Crystal, Space group, Functional, Result
Ni₅Ge₃, #15, DFT-PBEsol, plasma frequency 3.5 eV; rms electron speed at E_F 0.30 ×10⁶ m/s; Fermi-level density of states g(E_F) summed over spin 0.62 per eV per atom; electron-phonon coupling strength 0.36; λ_tr 0.39; phonon energy ħω where cumulative λ_tr(ω) reaches λ_tr/2 14 meV
NdNiSn, #62, DFT-r2SCAN, ω_p (E ∥ a) 2.5 eV; Drude plasma frequency along b 3.4 eV; plasma energy along the c axis 2.5 eV